{"compound": "amorphous gallium zinc oxide with an atomic Ga:Zn ratio of 1:5", "system": "Zn atom (bonded to 5 O at 1.93 to 2.14 Å), melt-quench model no. 3, without defects", "method": "LAK on r²SCAN geometries", "remark": "such values missed their lab check; a learned potential made the glass", "QCC C_Q for Zn-67 [MHz]": 6.6}
{"compound": "amorphous In-Ga-Zn oxide (In:Ga:Zn = 2:1:2)", "system": "Zn atom (bonded to 4 O at 1.87 to 2.17 Å), defect-free, quenched sample 6", "method": "r²SCAN with semicore states", "remark": "such values missed their lab check; a learned potential made the glass", "QCC C_Q for Zn-67 [MHz]": 34.5}
{"compound": "amorphous In-Zn oxide (In:Zn = 1:2)", "system": "Zn atom (bonded to 4 O; 3.58 Å from the defect) at an O vacancy holding one H (charge +1; as H on metal; the missing O was bonded to 2 In and 2 Zn; nearest metals Zn at 1.9 Å, In at 2.3 Å, Zn at 2.6 Å, In at 2.7 Å and Zn at 3.1 Å)", "method": "DFT-r2SCAN", "remark": "such values missed their lab check; a learned potential made the glass", "QCC C_Q for Zn-67 [MHz]": 25.4, "η (EFG)": 0.54}
{"compound": "amorphous gallium zinc oxide with an atomic Ga:Zn ratio of 1:2", "system": "Zn atom (with a share of the trapped electrons; neighbours O at 2.02, 2.12 and 2.18 Å; nearest metal Ga at 2.40 Å; 1.76 Å from the defect) at an O vacancy holding one H (charge -1; as H on metal; the missing O was bonded to 2 Ga and 1 Zn; nearest metals Zn at 1.8 Å, Ga at 1.9 Å, Ga at 2.1 Å, Zn at 2.7 Å and Ga at 3.4 Å)", "method": "DFT-r2SCAN", "remark": "such values missed their lab check; a learned potential made the glass; metals trap two of the electrons, and in HSE06 such forms are almost never as stable as charge +1", "QCC C_Q for Zn-67 [MHz]": -23.4, "η (EFG)": 0.53}
{"compound": "amorphous InGaZnO_x (In/Ga/Zn molar ratio 2/1/3)", "system": "Zn atom (bonded to 5 O at 1.94 to 2.30 Å), melt-quench model no. 4, without defects", "method": "LAK on r²SCAN geometries", "remark": "such values missed their lab check; a learned potential made the glass", "QCC C_Q for Zn-67 [MHz]": -19.7}
{"compound": "amorphous In-Zn oxide (In:Zn = 1:5)", "system": "Zn atom (bonded to 4 O; 3.06 Å from the defect) at an O vacancy (charge +2; the missing O was bonded to 1 In and 3 Zn; nearest metals Zn at 2.4 Å, Zn at 2.5 Å, Zn at 2.7 Å, Zn at 3.1 Å and In at 3.1 Å)", "method": "LAK on r²SCAN geometries", "remark": "such values missed their lab check; a learned potential made the glass; includes a lasting rearrangement of the glass", "QCC C_Q for Zn-67 [MHz]": 26.2}
{"compound": "amorphous InGaZnO_x (In/Ga/Zn molar ratio 1/1/2)", "system": "Zn atom (bonded to 4 O; 3.06 Å from the defect) at interstitial H (charge -1; as H on metal; nearest metals Zn at 1.7 Å, In at 2.0 Å, In at 2.8 Å, Zn at 3.1 Å and Ga at 3.4 Å)", "method": "HSE06 on r²SCAN geometries", "remark": "such values missed their lab check; a learned potential made the glass; usually not the lowest form at this charge", "QCC C_Q for Zn-67 [MHz]": 31.8}
{"compound": "amorphous In-Ga-Zn oxide (In:Ga:Zn = 1:3:6)", "system": "Zn atom (bonded to 4 O; to 5 O without the defect; 2.08 Å from the defect) at an O vacancy (charge 0; the missing O was bonded to 1 In, 1 Ga and 2 Zn; nearest metals In at 1.6 Å, Ga at 1.9 Å, Zn at 2.1 Å, Zn at 2.1 Å and Zn at 3.5 Å)", "method": "LAK on r²SCAN geometries", "remark": "such values missed their lab check; a learned potential made the glass", "QCC C_Q for Zn-67 [MHz]": -17.9}
{"compound": "amorphous gallium zinc oxide with an atomic Ga:Zn ratio of 1:1", "system": "Zn atom (bonded to 4 O at 1.94 to 2.02 Å), melt-quench model no. 8, without defects", "method": "LAK on r²SCAN geometries", "remark": "such values missed their lab check; a learned potential made the glass", "QCC C_Q for Zn-67 [MHz]": -13.2}
{"compound": "amorphous InGaZnO_x (In/Ga/Zn molar ratio 1/3/2)", "system": "Zn atom (bonded to 4 O; to 5 O without the defect; 4.00 Å from the defect) at an O vacancy holding two H (charge 0; as two H on metals; the missing O was bonded to 1 Ga and 3 Zn; nearest metals Zn at 1.7 Å, Zn at 2.0 Å, Ga at 2.3 Å, Zn at 2.9 Å and Ga at 3.2 Å)", "method": "HSE06 on r²SCAN geometries", "remark": "such values missed their lab check; a learned potential made the glass", "QCC C_Q for Zn-67 [MHz]": 26.1}
{"compound": "amorphous indium zinc oxide with an atomic In:Zn ratio of 1:1", "system": "Zn atom (bonded to 4 O at 1.85 to 1.99 Å), melt-quench model no. 5, without defects", "method": "r²SCAN with semicore states", "remark": "such values missed their lab check; a learned potential made the glass", "QCC C_Q for Zn-67 [MHz]": -22.2}